compound  system  functional  remark  average initial-state O 1s core-level binding energy shift relative to the same atoms in the defect-free structure [eV]
a-InGaZnO₄ (low density, 5.24 g/cc)  16 O atoms (those within 4 Å of the defect) at an O vacancy holding two H (charge 0; as two H on metals; the missing O was bonded to 2 In and 1 Ga; nearest metals Ga at 1.8 Å, In at 2.3 Å, In at 2.4 Å, Ga at 3.2 Å and Ga at 3.4 Å)  r²SCAN  not checked against measurements; a learned potential made the glass  0.11